[r²SCAN+rVV10] freestanding polar orthorhombic (Pmn2_1) HfO2 (100) slab with 8 cation layers, planes indexed using lattice constants 3.4, 5.1, 3.8 Å, after adsorption of 2 H2O on each face of the 39 Å² cell (remark: not checked against measurements): projection of the mid-slab polar displacement onto its bulk direction, normalized by the bulk magnitude = 99 %, magnitude of the lateral cation–anion polar displacement at the film's mid-thickness = 0.311 Å, absolute value of the out-of-plane polar displacement u_OOP (cations relative to anions, slab centre) = 0.000 Å
[HSE06 on r²SCAN geometries] amorphous InZnO_x (In/Zn = 2/1), In atom (bonded to 5 O and 1 H; to 6 O without the defect; 2.26 Å from the defect) at an O vacancy holding one H (charge -1; as H on metal; the missing O was bonded to 3 In and 1 Zn; nearest metals In at 1.8 Å, In at 2.3 Å, Zn at 2.7 Å, In at 3.7 Å and In at 3.8 Å) (remark: such values missed their lab check, which had only other elements; a learned potential made the glass; it may ionize in a larger cell; metals trap two of the electrons, and in HSE06 such forms are almost never as stable as charge +1): QCC C_Q for In-115 = 251 MHz
[harmonic transition-state theory on r²SCAN+rVV10//rev-vdW-DF2] reaction Al(N(CH3)2)2(iPr-amd)* → Al(N(CH3)2)(iPr-amd)* + N(CH3)2* on Al/Cu-terminated η2-CuAl(001) (axes b < c < a), iPr-amd: N,N'-diisopropylacetamidinate (remark: the same calculation in rev-vdW-DF2 missed its lab check on barriers): log10 of the forward rate constant in s⁻¹ at 200 °C = 7.7, log10 of the forward rate constant in s⁻¹ at 300 °C = 8.6, log10 of the forward rate constant in s⁻¹ at 400 °C = 9.2, log10 kb (s⁻¹ per site, unit coverages) at 300 °C = 7.9, log10 of the reactive sticking coefficient at 300 °C = 0.0
[optB88-vdW//rev-vdW-DF2] dissociation of adsorbed Si2Cl6 into 2 SiCl3* on Si-terminated tetragonal MoSi2(112) precovered with 12.1 F atoms nm⁻², surface cell area 1.24 nm² (remark: the same calculation in rev-vdW-DF2 missed its lab check on clean surfaces' barriers; the surface itself rearranges; may include a further rebuilding of the surface; only an estimate, as no saddle converged): transition-state energy relative to the adsorbed reactant = 2.89 eV, ETS − E(gas-phase reactant) = 2.07 eV
[r²SCAN on PBEsol geometries] cobalt monosilicide [P213, cubic], random distribution of B on the Si sublattice, 3.1 per 100 lattice sites, i.e. 6% of the Si sublattice, ferromagnetic initialization (remark: this functional tends to overestimate metals' moments): DOS at EF = 0.27 states/(eV atom)
[RPBE//rev-vdW-DF2] atomic H adsorbed on Ni/Si-terminated NiSi(111) precovered with 1.3 (EtCp) per nm², surface cell area 1.54 nm² (remark: the same calculation in rev-vdW-DF2 missed its lab check on clean surfaces): formation energy relative to H2(g) = -0.58 eV
[harmonic transition-state theory on r²SCAN+rVV10//rev-vdW-DF2] surface reaction SiH4* → SiH3* + H* over Mo(321) in the presence of 1.8 adsorbed acac groups per nm², 1.67 nm² cell, acac: acetylacetonate (remark: the same calculation in rev-vdW-DF2 missed its lab check on clean surfaces' barriers; the layer has a lower arrangement that the search missed): log10 kb (s⁻¹ per site, unit coverages) at 300 °C = -5.5, log10(reaction probability per collision from the gas) at 300 °C, site blocking by the layer ignored = 0.0
[LAK with a full core hole on r²SCAN geometries] Ga2O3 with an amorphous structure, O atom (neighbours Ga at 1.81 Å (which has 4 O), Ga at 1.94 Å (6 O), Ga at 2.00 Å (6 O)), pristine structure from quench run 5, 1 eV line broadening, absolute energy scale set by the measured peak of ZnO (remark: not checked against measurements; a learned potential made the glass): σ_peak (O K-edge absorption, 1st of 3 peaks) = 0.87 Mb, O K-edge absorption cross section at the 2nd of 3 peaks = 1.04 Mb, O K-edge NEXAFS cross section at the 3rd of 3 maxima = 0.43 Mb
[PBEsol] hydroxylated α-cristobalite SiO2(101) (single silanols, 4.9 OH/nm²), band of the symmetric C-H stretch of CH3 bonded to Si (3 modes per cell) at the reacting site before the step O-SiMe3* + ZrCp(NMe2)3 → O-Zr(C5H5)(NMe2)2* + SiMe3(NMe2) (earlier: SiMe3(NMe2) binds at O-H and loses NMe2 as HNMe2), cell area 1.6 nm²: avg. bond length (stretching bonds) = 1.104 Å
[HSE06] sinoite (disilicon dinitride oxide), C atom occupying a N lattice site neighboring O on the N site (C_N–O_N), charge +1, spin 1/2, about C1 symmetry, nucleus: Si with 1 O at 1.61 Å, 2 N at 1.72 to 1.73 Å and 1 C at 1.81 Å, 1.81 Å from the atom with the most spin: Voronoi spin population of the atom = 0.012 electrons, atomic s spin population ρs (PAW sphere) = -0.004 electrons, Np↑ − Np↓ in the atom's PAW sphere = -0.006 electrons, atomic d spin population ρd (PAW sphere) = 0.007 electrons
[r²SCAN] Ge (Fd-3m) with Cd on 3.12% of the Ge sites (1.4×10²¹ cm⁻³), periodic array of neutral dopants, at the undoped r2SCAN lattice, no spin-orbit coupling, conduction band edge taken at L (remark: not checked against measurements): rms hole–impurity matrix element times supercell volume at momentum transfer 0.78 Å⁻¹, 0.40 eV from the band edge = 200 eV Å³
[HISS] Si dangling bond (backed by two Si and one O) with added O near the interface of SiO2 on Si0.75Ge0.25(001) strained to Si, 0.8 Å from interface 2 on the Si0.75Ge0.25 side (remark: one site in one model; a lower structure may be missing; the passivant also bonds to other atoms; the same calculation in HSE06 missed its lab check): thermodynamic charge transition level ε(0/-1) referenced to the Si0.75Ge0.25 valence band maximum = 0.36 eV
[binary-encounter-Bethe (BEB) theory on G0W0 levels//ωB97X-D3(BJ)] gaseous AlCl(NiPr2), name: chloro(diisopropylamido)aluminium (remark: not checked against measurements): electron-impact ionization rate constant (Maxwellian EEDF, Te = 2 eV) = 8.4e-16 m³/s, electron-impact ionization rate constant (Maxwellian EEDF, Te = 3 eV) = 6.1e-15 m³/s, electron-impact ionization rate constant (Maxwellian EEDF, Te = 5 eV) = 3.8e-14 m³/s, electron-impact ionization rate constant (Maxwellian EEDF, Te = 10 eV) = 1.9e-13 m³/s
[HSE06-D3(BJ)//r²SCAN+rVV10 with a CCSD(T) cluster correction] H-terminated 4H-SiC(0001) (one H per surface Si atom), etch step (*C)3Si• + CH2F2(g) → (*C)3SiF + CH2F(g) (the dangling bond taking F from CH2F2), 0.98 nm² surface cell (remark: not checked against measurements; on the hexagonally stacked one of this polytype's two terraces): pre-reaction adsorption energy (negative = favorable) = -0.14 eV, E_rxn (non-interacting products minus non-interacting reactants) = -1.54 eV, E(adsorbed products) − E(separated reactants) = -1.70 eV, desorption energy E_des of the volatile product = 0.15 eV
[PBEsol] InGaZnO4 (amorphous, surface OH: 6.9 nm⁻²), band of the O-H stretch of OH bonded to Hf and In (one mode per cell) at the reacting site after the step O-HfCl3* + H2O → O-HfCl2(OH)* + HCl (earlier: HfCl4 binds at O-H and loses Cl as HCl), cell area 1.2 nm² (remark: not checked against measurements; one small patch, and a learned potential made the glass; other bonds also changed, which the equation doesn't show; the product may have lower forms): IR intensity per cell with the field normal to the surface = 40 km/mol
[PBEsol] Cu [Fm-3m], solute Bi on the (111) surface, unreconstructed, with the A step (close-packed, with a square microfacet), on the vicinal (557) surface with terraces 12.4 Å wide, one Bi per 7.6 Å of step, with Bi in place of a top-layer Cu atom at the step's foot: vertical distance above the unrelaxed step edge = -0.79 Å, lateral position relative to the bulk-terminated step edge (lower-terrace side positive) = 1.90 Å, minimum Bi-Cu distance = 2.50 Å
[r²SCAN] Ru2Al3 [I4/mmm], free-standing 1.34 nm diameter [100] nanowire, 32 atoms per repeat, as Al19Ru13, 300 K, current along the wire (remark: not checked against measurements; magnetic here, unlike the bulk, perhaps spuriously; its moments gain little, and may vanish with more k-points; another spin state competes): ballistic-limit conductance (chemical potential shift Δμ = -0.2 eV) = 12.0 G₀, ballistic-limit conductance (chemical potential shift Δμ = -0.1 eV) = 12.9 G₀, ballistic-limit conductance (chemical potential shift Δμ = +0.1 eV) = 11.1 G₀, ballistic-limit conductance (chemical potential shift Δμ = +0.2 eV) = 11.9 G₀
[r²SCAN ΔSCF on r²SCAN+rVV10 geometries] 0.25 ML O(hcp)/Ru(0001)-(2×2), Cl atom (bonded to P; one of 3 alike) of intact adsorbed PCl3, adsorption density 0.99 nm⁻² (remark: its lab check passed, but had no case like this; at best metastable, as a reacted form is lower): BE(Cl 2p3/2) relative to the Fermi edge with single-line experimental calibration = 199.06 eV
[HSE06 on r²SCAN geometries] amorphous InGaO_x (In/Ga = 1/5), Ga atom (bonded to 4 O at 1.85 to 1.89 Å) (the 3rd highest in coupling of 3 such), pristine, quenched model 7 (remark: such values missed their lab check; a learned potential made the glass): quadrupole interaction constant C_Q of the ⁷¹Ga nucleus = 10.1 MHz
[r²SCAN on r²SCAN+rVV10 geometries] a free-standing (10-10) film of 6 cation layers cut from wurtzite (P63mc) AlN, 3×2 cell, bare, doped with 1 Sc for Al per 92 Å² cell, dopants in the outermost cation layer (remark: not checked against measurements): solution energy (taking up rock-salt ScN and giving off wurtzite AlN) = 0.103 eV per Sc, change in vacuum-level discontinuity on dopant incorporation (surface near the dopants minus remote surface) = -0.58 eV
[HISS] N-decorated O vacancy near the interface of amorphous HfO2 on amorphous SiO2 (interface model 2), distance from interface 1 into the amorphous HfO2: 0.3 Å (remark: one site in one model; not checked against measurements): binding energy of N relative to a free N atom (positive if bound), charge state +1 before and after binding = 5.06 eV, binding energy of N relative to a free N atom (positive if bound), charge state 0 before and after binding = 5.56 eV, dissociation energy for release of a free N atom, EF = E_CBM of a-HfO2 = 8.71 eV
[HSE06 ΔSCF on r²SCAN geometries] amorphous multicomponent oxide with In, Ga and Zn cations in a mole ratio of 2:1:2, metal atom (of those within 4 Å) whose 1s level changes most at an O vacancy (charge +2) (remark: not checked against measurements; a learned potential made the glass; without the cell's charged background, about 0.2 eV higher per unit of positive charge; some sites include a lasting rearrangement of the glass): average Zn 2p chemical shift for zinc bonded to 3 O (3 sites, relative to the mean zinc binding energy in the defect-free film) = 1.00 eV, average Zn 2p chemical shift for zinc bonded to 4 O (9 sites, relative to the mean zinc binding energy in the defect-free film) = 0.12 eV
[HSE06] Al2AsSb [P-4m2, tetragonal], Ni interstitial defect (Ni_i), ordered alloy (remark: a lower state may be missing; this method missed its lab check on levels): emission bandwidth at room temperature for electron capture by a center of charge +1 = 0.27 eV
[ωB97M-V/SMD//B3LYP-D4] the aqueous cleavage of the Sn-O bond of SnF3-OSi(OH)3 (a cluster model of a silicate of Sn) by acid hydrolysis with H3O⁺, 3 further explicit waters, etchant at 1 mol/L, hydrolysis (remark: this method missed its lab check; includes the metal's uptake of water; the metal may hold too few waters; forms with a further bridge, which can be much lower, were left out): ΔEel(separated reactants → reactant complex) = -173.9 kJ mol⁻¹, classical barrier height for Sn–O bond rupture relative to separated reactants = -124.3 kJ mol⁻¹, electronic energy of the post-reactive complex measured from the reactants at infinite separation = -168.4 kJ mol⁻¹